According to vdW-DF-cx, matlockite-type BaClF ([001]–[110] shear strain: +2.4%) has a total energy per atom referenced to zero strain of 0.763 meV per atom and a shear stress of 0.447 GPa.
At the DFT (PBEsol) level, Cd$_{4}$SSe$_{4}$Zn (R3m) shows a formation enthalpy of -0.6 eV/atom.
According to DFT (PBEsol), Zr3Ta3SiAs2 (P-62m) has a lowest zone-center optical phonon frequency (negative if imaginary) of -55.69 cm^-1.
According to PBEsol+D3, KNa2ZnH5 (Immm) (-0.5% biaxial strain in the (001) plane) has a calculated minimum vertical band gap of 1.748 eV.